Simulation summary

Formula & Space group & Theory & Remark & Result \\
\hline
SrHfS3 & R3c & DFT (r2SCAN) & - & crystal density 5.04 g/cc \\
tetragonal MoTiInO$_6$ & P4$_2$nm, No. 102 & r²SCAN+U shifted to the HSE06 gap & - & n(0) 2.47; optical dielectric constant 6.12; refractive index at 589 nm 2.74; Δn(λ → ∞) 0.007; 589 nm birefringence 0.047; direct absorption edge (α = 1 μm⁻¹) 2.16 eV \\
triclinic TiPN$_3$ & P$\bar{1}$, No. 2 & DFT (r2SCAN) & - & Ti 3d PDOS per atom integrated over occupied states 2.2; band center ε_3d − E$_{VBM}$ of occupied Ti states -3.65 eV; P 3p PDOS per atom integrated over occupied states 1.3; band center ε_3p − E$_{VBM}$ of occupied P states -6.50 eV; N 2p PDOS per atom integrated over occupied states 4.3; band center ε_2p − E$_{VBM}$ of occupied N states -3.70 eV \\
hexagonal InAuY & P$\bar{6}$2m, No. 189 & DFT (r2SCAN) & - & density of states at the Fermi level with spin-orbit coupling 0.32 per eV per atom \\
tetragonal Fe$_5$GeB$_2$ & I4/mcm, No. 140 & DFT (r2SCAN) & - & Fermi-level density of states 0.47 per eV per atom \\
Tl3Dy2SbTe6 & C2/m & hybrid DFT (HSE06) & 4f levels left out & calculated energy gap 0.67 eV \\
hexagonal CuErSi & P6$_3$/mmc, No. 194 & DFT (r2SCAN) & - & average partial charge on erbium by Bader partitioning 1.65 e; average partial charge on copper by Bader partitioning -0.62 e; average partial charge on silicon by Bader partitioning -1.03 e \\
orthorhombic Ga$_2$Co$_2$La$_7$ & Cmmm, No. 65 & DFT (r2SCAN) & - & reflectance at 450 nm 56 %; reflectance at 550 nm 55 %; reflectance at 633 nm 57 %; reflectance at 650 nm 57 % \\
tetragonal Ga$_5$CoTa & P4/mmm, No. 123 & DFT (r2SCAN) & - & stiffness matrix element C$_{11}$ 201 GPa; stiffness matrix element C$_{12}$ 92.2 GPa; stiffness matrix element C$_{13}$ 105 GPa; stiffness matrix element C$_{33}$ 231 GPa; stiffness matrix element C$_{44}$ 56.4 GPa; stiffness matrix element C$_{66}$ 42.4 GPa \\
Sc3Mg5 & Im-3m & DFT (r2SCAN) & - & real part ε$_1$ of the complex permittivity for 633 nm light -8.0; imaginary part of the dielectric constant at a wavelength of 633 nm 14 \\
Ti2ReB2 & P4/mbm & DFT (r2SCAN) & - & average Bader volume per Ti atom 8.4 Å^3; average Bader volume per Re atom 17.7 Å^3; average Bader volume per B atom 10.5 Å^3 \\
orthorhombic Cu$_4$Sr$_3$Si$_4$ & Immm, No. 71 & DFT (r2SCAN) & - & G 41.6 GPa; Young's modulus 105 GPa; Poisson's ratio σ 0.26; crystal density 4.77 g/cc; bulk modulus (K) 73.2 GPa; universal anisotropic index 0.10 \\
monoclinic Zn$_2$MoO$_7$Se & P2$_1$, No. 4 & GW (G0W0@r²SCAN) & - & calculated minimum vertical gap between the valence and conduction bands 6.25 eV; quasiparticle residue at the top of the valence band 0.76; Z(CBM) 0.79; calculated electronic band gap E$_g$ with SOC included 6.25 eV; calculated lowest direct energy gap with spin–orbit effects 6.25 eV \\
tetragonal ZnPd$_7$As$_2$ & I4/mmm, No. 139 & DFT (r2SCAN) & - & L* value 79; color coordinate a* 3; CIELAB b* (+ yellow, − blue) 1; C* 4 \\
tetragonal FeBa$_2$O$_3$Br & P4/nmm, No. 129 & r²SCAN+U+rVV10 & - & pressure derivative of the band gap 2.2 meV/GPa; calculated bandgap volume deformation potential α$_V$ -0.11 eV; calculated dE_g^dir/d ln V -0.11 eV; normalized volume derivative of the magnetic moment, (V/M)(dM/dV) 0.04; bulk modulus (K) 51.4 GPa \\
MnFeIrSi & F-43m & DFT (r2SCAN) & - & heat of formation -0.41 eV atom⁻¹ \\
monoclinic AlY$_2$SiC & P2$_1$/m, No. 11 & DFT (r2SCAN) & - & ρ × λ (worst axis) 63.6 ×10⁻¹⁶ Ω m² \\
trigonal OsFe$_2$Sr$_3$O$_9$ & P$\bar{3}$m1, No. 164 & r²SCAN+U & - & average partial charge on strontium by Bader partitioning 1.64 e; average partial charge on iron by Bader partitioning 1.91 e; average partial charge on osmium by Bader partitioning 2.54 e; average partial charge on oxygen by Bader partitioning -1.25 e \\
orthorhombic Pd$_3$Sr$_2$Si$_5$ & Ibam, No. 72 & DFT (r2SCAN) & - & heat of formation -0.66 eV atom⁻¹ \\
tetragonal MoZrMgO$_6$ & P4$_2$nm, No. 102 & hybrid DFT (HSE06) & - & calculated energy gap 3.03 eV \\
orthorhombic Ga$_4$ZrSc & Imm2, No. 44 & DFT (r2SCAN) & - & ρ × λ (worst axis) 31.4 ×10⁻¹⁶ Ω m² \\
tetragonal AlZnHfSc & P4mm, No. 99 & DFT (r2SCAN) & - & interband ε$_2$ averaged over 800–2500 nm 30 \\
monoclinic Sc$_2$ErLi$_3$Se$_6$ & C2/m, No. 12 & DFT (r2SCAN) & 4f levels left out & energy above the hull (EAH) 4 meV/atom; crystal density 4.88 g/cc \\
Sr2Ir4Ga3Sn & P-4m2 & DFT (r2SCAN) & - & real part ε$_1$ of the complex permittivity for 633 nm light -4.2; imaginary part of the dielectric constant at a wavelength of 633 nm 24 \\